The (100) surface of BaCoNiAs2 [I-4m2] (4.0 Å film) was studied in PBEsol, where its magnetic moment equals 0.2 μB per atom.
Within PBE, ordered Cu$_{2}$MnSi$_{0.5}$Ge$_{0.5}$S$_{4}$ [Pm] is found to have a magnetic moment of 0.6 μB per atom.
MnVInB2 [C2/m] was studied in LDA, where its magnetic moment equals 0.0 μB per atom.
A (110) film of intermetallic Co$_{2}$Pd (slab thickness ca. 7 Å, Miller indices {100} in the underlying cubic lattice, Ir substitution at the outermost Pd positions) was studied in PBEsol, where its magnetic moment equals 1.4 μB per atom.
The (100) face of MnCoB$_{2}$ (manganese cobalt boride) [Pmn2$_{1}$] (7.5 Å slab) was studied in PBEsol, where its magnetic moment equals 0.5 μB per atom.
The (110) face of TiVGe$_{4}$ (titanium vanadium germanide) [F222] (8.5 Å slab) was studied in PBEsol, where its magnetic moment equals 0.1 μB per atom.
The (10-10) surface of PdNi [R-3m] (3.8 Å film) was studied in PBEsol, where its magnetic moment equals 0.6 μB per atom.
A sheet of Ge$_{2}$WCrTe$_{6}$ [R3] (2 monolayers) was studied in LDA, where its magnetic moment equals 0.2 μB per atom.
the (101) CuAl2-type diiron boride surface (4.8 Å slab) was studied in PBE, where its magnetic moment equals 1.5 μB per atom.
Within PBEsol, the (001) intermetallic MnFe$_{2}$ surface [Fmmm] (5.9 Å slab) is found to have a magnetic moment of 1.7 μB per atom.
the (110) L21 Co$_{2}$CrSi surface (4.0 Å slab) was studied in BLYP, where its magnetic moment equals 0.6 μB per atom.
Within PBE, the (001) B31 manganese phosphide surface (11.7 Å slab) is found to have a magnetic moment of 0.8 μB per atom.